Calculated properties

According to PBE0@PBE, Tl3PBr6 (space group Fm-3m) has a calculated smallest direct gap of 1.766 eV.
According to r2SCAN, KCrSi3O8 (space group P-1) has a max. atomic spin moment ms of 2.860 μB.
At the PBE+D3(BJ) level, cubic Ag2InMg (space group Fm-3m) shows a N(E) within ~0.2 eV of EF of 0.213 states/eV per atom and a ⟨vF⟩ of 13.95 10⁵ m/s.
According to PBE, trigonal Al2LuO6Sc (space group P-3m1) (remark: doubtful: it includes the strain energy of another functional's geometry) has an E_f of -3.27 eV atom⁻¹.